Simulation summary

DFT-HSE06 predicts that ordered CdS0.75Te0.125Se0.125 (Pm, #6) has a computed energy gap of 1.87 eV. PET-OMat-S (machine-learned potential) gives CdHgZnSe3 (Cm) a G_H of 18.25 GPa, an aggregate Young's modulus Y (VRH) of 48.38 GPa, a VRH Poisson's ratio of 0.326, a longitudinal sound velocity v_l (polycrystalline) of 3.404 km s⁻¹, a v_t (polycrystal) of 1.730 km s⁻¹ and a θ_D^el of 190.2 K.